Calculated properties

a rearranged form of bare β-Si3N4(0001), after replacing 2 N by 3 O at 2.7 places per nm² (1.50 nm² supercell) was studied in r²SCAN+rVV10 (remark: a rebuilt layer, which a real surface needn't reach; from a provisional projection), where its arithmetic mean of the O-Si ICOHP over added O atoms bonded to 2 Si equals -8.64 eV and its mean ICOBI per O–Si bond, added O with 2 Si neighbours equals 0.75.
platinum digermanide (Pnnm, #58) (r2SCAN-relaxed structure, c < a < b) was studied in DFT-r2SCAN, where its specific Sharvin conductance, (111) plane equals 0.431 ×10¹⁵ S/m².
interstitial carbon close to the interface of SiO2 with the (11-20) face of 4H-SiC (0.9 Å into the 4H-SiC from interface 1, bonded to 1 C + 2 Si at charge +2, bonded to 1 C + 3 Si at charge -2) was studied in DFT-HSE06 (remark: one site in one model; a lower state of another sort isn't counted; the defect moves or rebonds away from this site; this method missed its lab check), where its U_eff = E(q+1) + E(q−1) − 2E(q) at q = +1 equals 0.83 eV and its U_eff = E(q+1) + E(q−1) − 2E(q) at q = 0 equals 3.08 eV.
Within RPBE, the 1/2⟨111⟩ edge dislocation in Fe (Im-3m) (Burgers vector 1/2⟨111⟩, line along ⟨112⟩, glide plane (110), dipole array with cores 22 Å apart) (remark: not checked against measurements) is found to have an E_core (rc = b) of 0.323 eV/Å, an E_core + Eel per unit length of dislocation of 0.974 eV/Å, a Kb²/4π of 0.332 eV/Å and a dislocation excess volume per unit length of 5.1 Å³/Å.
Within r²SCAN+rVV10, the band of the O-H stretch of weakly hydrogen-bonded OH bonded to Si (2 modes per cell) at the reacting site before the step O-H* + HfBr4 → O-HfBr3* + HBr on OH-terminated α-cristobalite SiO2(101) with 4.9 single Si-OH groups per nm² (1.6 nm² surface cell) (remark: not checked against measurements) is found to have an IR intensity per cell with the field normal to the surface of 36 km/mol.
a perovskite superlattice with SrTiO3 and SrHfO3 layered parallel to the (111) plane (alternating 2 and 2 cation planes, zero stress, space group Pc) was studied in r²SCAN+rVV10 (remark: not checked against measurements), where its O character of the VBM equals 0.96, its normalized projection of the CBM onto Ti atoms equals 0.83, its normalized projection of the CBM onto Hf atoms equals 0.08 and its normalized projection of the CBM onto O atoms equals 0.05.
Within PBE0-D3(BJ), gaseous LaCp2(OSiMe3) is found to have a shortest La-C distance, centre to ligand of 2.809 Å, a longest La-C bond length, centre to ligand of 2.836 Å, a R(La-O), central atom-ligand of 2.158 Å, an IAO net atomic charge on the central lanthanum atom of 1.24 e and a Bader charge of the central La atom of 2.00 e.
The etch step CCl4(g) → CCl3 (on 1 Ga and 1 O) + Cl (on 2 Zn) (CCl4 breaking its C-Cl bond) on bare amorphous InGaZnO4 (1.16 nm² cell) was studied in transition-state theory on rev-vdW-DF2//r²SCAN+rVV10 (remark: not checked against measurements; one patch of a glass that a learned potential made; the saddle may be that of another motion), where its log10 of the rate per empty site in s⁻¹ for gas-phase reactant at 1 Torr crossing the barrier at 600 °C equals 4.0, its log10 k_ads→TS (s⁻¹) at 25 °C, adsorbed state as reactant equals 6.0, its log10 k_ads→TS (s⁻¹) at 250 °C, adsorbed state as reactant equals 9.0 and its log10 k_ads→TS (s⁻¹) at 600 °C, adsorbed state as reactant equals 10.6.
Within r²SCAN+rVV10, HfO2 (Pca2₁) doped with Si at 6.25% of the cation sublattice ((001) film, -3% biaxial strain, one Hf30Si2O64 SQS) is found to have a theoretical density of 10.525 g/cm^3 and an effective polar optical phonon frequency of 332 cm⁻¹.
Within RPBE on rescaled r²SCAN geometries, the Al-C pair (Al on Rh's site and interstitial C) in Rh (Fm-3m) (108-site supercell) (remark: not checked against measurements; only an order of magnitude, with no vibrational entropy) is found to have a log10 of the equilibrium association constant K = [XY]/([X][Y]) in dilute solution at 100 °C (pair and free-solute concentrations per host atom) of 2.5 and a log10 of the equilibrium association constant K = [XY]/([X][Y]) in dilute solution at 400 °C (pair and free-solute concentrations per host atom) of 2.0.
Within PBE0-D3(BJ) on r²SCAN+rVV10 geometries, one He atom in Si44N62H26 model of a-SiN:H with 20% hydrogen content (at the migration bottleneck of one model cell, inside a ring containing 6 Si and 6 N, centre 1.65 Å from the nearest atom of the guest-free glass, minimum guest–host distance 1.76 Å (He–H)) (remark: not checked against measurements; the glass is a bond-switching model) is found to have an ETS − E_gas for permeation (TS: highest point of the easiest path through the glass, gas: free-gas reference state) of 1.02 eV and a migration barrier from the lowest-energy site to the highest saddle point on the most favorable path through the glass of 0.98 eV.
Within DFT-r2SCAN, an O atom (bonded to 1 In and 2 Zn; 3.00 Å from the defect) at interstitial H (charge -1; as a hydroxyl; nearest metals Zn at 2.4 Å, Zn at 2.4 Å, Zn at 2.6 Å, In at 2.9 Å and In at 3.0 Å) in amorphous 2:1:2 indium-gallium-zinc oxide (remark: not checked against measurements; a learned potential made the glass; it may ionize in a larger cell; metals trap two of the electrons, and in HSE06 such forms are almost never as stable as charge +1; includes a lasting rearrangement of the glass; without the cell's charged background, about 0.2 eV higher per unit of positive charge; with the core hole its sign may differ) is found to have an initial-state O 1s core-level shift (CLS) from the mean O binding energy in the defect-free film of -0.42 eV and an initial-state contribution to the O 1s binding energy shift, referenced to the same atom with no defect present of -0.32 eV.
gaseous Ga(OMe)2 (name: dimethoxogallium) was studied in CCSD(T)//ωB97X-D3(BJ) (remark: not checked against measurements), where its IP_vert equals 8.24 eV, its adiabatic IE equals 7.35 eV, its EA_v equals 1.68 eV, its adiabatic electron affinity (AEA) equals 2.24 eV and its vertical detachment energy of the anion equals 2.72 eV.
Within ωB97M-V//ωB97X-D3(BJ), gaseous GaCl2(CO) (name: carbonyldichlorogallium) (remark: not checked against measurements) is found to have an AEA (anion consists of loosely bound fragments) of 3.08 eV.
Within LC-ωPBE + transition-state theory with a kT/h prefactor, trivalent Si center back-bonded to two N atoms and one O atom near the Si(001)/Si4O5N2 interface (1.9 Å into the amorphous Si4O5N2 from interface 1, total charge 0, reaction: Si• + H2 → Si-H + H) (remark: one path at one site in one model; not checked against measurements) is found to have a log10 of the ZPE-corrected forward rate constant in s⁻¹ at 125 °C of 6.0, a log10 of the ZPE-corrected forward rate constant in s⁻¹ at 400 °C of 9.1, a base-10 logarithm of the reverse rate constant (s⁻¹) including zero-point energy at 125 °C of 9.9 and a base-10 logarithm of the reverse rate constant (s⁻¹) including zero-point energy at 400 °C of 11.4.
P21/c ZrO2 with 3.12% of the cations replaced by In and 3.12% by Nb (unstressed, disorder represented by a single Zr30InNbO64 quasirandom cell) was studied in r²SCAN+rVV10 (remark: not checked against measurements), where its pseudocubic short-axis length equals 5.123 Å, its intermediate pseudo-cubic cell parameter equals 5.228 Å and its length of the longest pseudocubic cell edge equals 5.286 Å.
Ga replacing In in bixbyite indium oxide (Ia-3, #206) (0 charge state, on the 6-fold coordinated In site (In–O = 2.18 Å)) was studied in DFT-r2SCAN (remark: such values missed their lab check), where its initial-state O 1s BE shift vs. the perfect crystal (avg. of 5 atoms, 2.0 Å from defect center) equals -0.05 eV, its O 1s binding energy shift relative to defect-free bulk in the initial-state approximation (single atom 2.1 Å from the defect centre) equals -0.05 eV and its initial-state O 1s BE shift vs. the perfect crystal (avg. of 5 atoms, 4.1 Å from defect center) equals 0.05 eV.
A C atom (bonded to 3 H and C; C-C 1.50 Å) of intact adsorbed acetylacetone (enol) on bare (001) surface of C54-TiSi2 (areal coverage of 0.64 per square nanometer) was studied in r²SCAN on r²SCAN+rVV10 geometries (remark: the thin slab distorts; the surface is metastable, as it has a lower form; the hole is probably overscreened in this small cell; a charge-transfer final state, so the main line may lie higher), where its Bader charge on core-ionised C, counting the hole's positive charge equals -1.12 e and its core-hole-induced increase in the adsorbate's Bader electron count (overestimates CT) equals 0.41.
The reaction Ru(dmbd)(CO)3 → Ru(dmbd)(CO)3* (between the inhibitors; Ru(dmbd)(CO)3 = tricarbonyl(2,3-dimethylbutadiene)ruthenium) at a full inhibitor layer of ethanol (bound by EtOH → C2H5O* + ½ H2; 5.7 per nm²), less one molecule per cell, on bare Ru(0001) (1.57 nm² cell, gas at 10 Pa) was studied in transition-state theory on optB88-vdW//r²SCAN+rVV10 (remark: not checked against measurements; from a constrained structure, not a true saddle; other bonds change too; the inhibitors move aside, over an unknown barrier; the top may be a constrained point on the way into the layer; with estimated vibrations), where its log10(r_net / s⁻¹) per site at 150 °C, competing reactions neglected equals -17.8, its log10(r_net / s⁻¹) per site at 250 °C, competing reactions neglected equals -14.9 and its log10(r_net / s⁻¹) per site at 350 °C, competing reactions neglected equals -12.8.
Within transition-state theory with Eckart tunneling on PBE0-D3(BJ)//ωB97X-D3(BJ), the bimolecular gas-phase addition step H2 + MoO2Br2 → Mo(OH)2Br2 (remark: not checked against measurements; needs a change of spin, so may be far slower; may be far slower at low pressure; a path in another spin may be far faster) is found to have a log10 k (k in cm³ molecule⁻¹ s⁻¹, 100 °C, singlet path, high-pressure limit) of -37.6, a log10 k (k in cm³ molecule⁻¹ s⁻¹, 200 °C, singlet path, high-pressure limit) of -33.3, a log10 k (k in cm³ molecule⁻¹ s⁻¹, 300 °C, singlet path, high-pressure limit) of -29.9 and a log10 k (k in cm³ molecule⁻¹ s⁻¹, 400 °C, singlet path, high-pressure limit) of -27.4.
Within r²SCAN on HSE06 geometries, As on Si's site next to interstitial H in 4H-SiC (P63mc) (4H polytype, charge +1, spin 1/2, on the quasi-cubic site of Si, about Cs symmetry, nucleus: C with 3 Si at 1.89 to 1.91 Å and 1 As at 1.92 Å, 1.92 Å from the atom with the most spin, mean of 2 alike) (remark: this charge is never the stable one; in a test radical the isotropic part was over 25% off the all-electron value) is found to have an A_iso(¹³C) of 20.3 MHz and an anisotropic ¹³C HFC A_aniso (A∥ = A_iso + 2A_aniso) of 6.41 MHz.
the gas-phase reaction SeH(OiPr) → SeH2 + Me2CO was studied in CCSD(T)//PBE0-D3(BJ) (remark: not checked against measurements), where its ΔH_rxn at 298 K equals -55.9 kJ/mol.
Within r²SCAN-D4//ωB97X-D3(BJ), the gas-phase ion-pair formation e⁻ + GaMe(NMe2) → Ga(NMe2)⁺ + CH3⁻ + e⁻ (remark: not checked against measurements) is found to have a thermochemical onset at 0 K of 8.56 eV.
An O atom (bonded to 2 In and 1 Ga; to 3 In and 1 Ga without the defect; 3.19 Å from the defect) at interstitial H (charge -1; as H on metal; nearest metals In at 1.8 Å, In at 2.5 Å, In at 2.9 Å, Zn at 3.3 Å and Zn at 3.5 Å) in amorphous 4:1:1 indium-gallium-zinc oxide was studied in DFT-r2SCAN (remark: such values missed their lab check; a learned potential made the glass; usually not the lowest form at this charge; includes a lasting rearrangement of the glass), where its ¹⁷O quadrupolar coupling constant C_Q equals 3.69 MHz and its EFG tensor asymmetry equals 0.32.
Within r²SCAN-D4//ωB97X-D3(BJ), gaseous PbO (name: lead monoxide) (remark: not checked against measurements) is found to have an IP_vert of 9.47 eV, an adiabatic IE of 9.10 eV, an EA_v of 0.79 eV, an adiabatic electron affinity (AEA) of 0.90 eV and a vertical detachment energy of the anion of 0.90 eV.
Co(0001) slab with a CO adsorbate layer (supercell area of 0.85 nm²) was studied in r²SCAN+rVV10//rev-vdW-DF2 (remark: not checked against measurements; a forced packing, past saturation; its magnetic state may differ from rev-vdW-DF2's), where its integral adsorption energy per adsorbate at 15.3 nm⁻² (negative if bound) equals -1.23 eV.
the gas-phase reaction Ag(hfac)(py) → Ag(hfac) + pyridine (hfac: hexafluoroacetylacetonato, py: pyridine) was studied in a collision-limit estimate on PBE0-D3(BJ) (remark: not checked against measurements), where its log10(k∞,max/s⁻¹) at 200 °C equals 5.3, its log10(k∞,max/s⁻¹) at 300 °C equals 7.6 and its log10(k∞,max/s⁻¹) at 400 °C equals 9.3.
gaseous Ru(PF3)3 (name: tris(trifluorophosphine)ruthenium) was studied in r²SCAN-D4//ωB97X-D3(BJ) (remark: not checked against measurements; a ground state's spin is unsure), where its IP_vert equals 8.35 eV, its adiabatic IE equals 7.38 eV, its EA_v equals 1.88 eV and its adiabatic electron affinity (AEA) equals 2.58 eV.
Within B2GP-PLYP-D3(BJ)//ωB97X-D3(BJ), the formation of the SiF⁺/CF3⁻ ion pair in electron collisions with free Si(CF3)F molecules (remark: not checked against measurements) is found to have a thermochemical onset at 0 K of 8.60 eV.
Within PW6B95-D3(BJ)//ωB97X-D3(BJ), the reactant complex of the gas-phase reaction Si(CH3)3(NHSi(CH3)3) + Si(NH2)(OSiH3)3 → Si(CH3)3(NHSi(OSiH3)3) + Si(CH3)3(NH2) (singlet; second reactant: a molecular model of an amino group on oxide; surface modeled: silicon oxynitride) (remark: not checked against measurements) is found to have a ΔH(298 K) relative to separated reactants of -33.9 kJ/mol.
gaseous HfH(iPr)3 (name: hydridotriisopropylhafnium) was studied in binary-encounter-Bethe (BEB) theory on Hartree-Fock orbitals with an ωB97M-V threshold (remark: not checked against measurements; Hartree-Fock's electronic state may differ from DFT's), where its Maxwellian EII rate coefficient at kT_e = 2 eV equals 1.1e-15 m³/s, its Maxwellian EII rate coefficient at kT_e = 3 eV equals 7.2e-15 m³/s, its Maxwellian EII rate coefficient at kT_e = 5 eV equals 4.3e-14 m³/s and its Maxwellian EII rate coefficient at kT_e = 10 eV equals 2.1e-13 m³/s.
interstitial H in amorphous Ga-Zn-O with an Ga/Zn atomic ratio of 1/5 (150-atom supercell, sample 1) was studied in HISS + transition-state theory with r²SCAN prefactors (remark: a learned potential made the glass; the activation energy is too high, to judge by measurements; the highest saddle's energy is only estimated), where its Arrhenius Ea of defect diffusivity D, charge +1, 100–400 °C equals 1.43 eV and its log10 of the diffusion prefactor in cm²/s (charge +1, 100 to 400 °C) equals -1.0.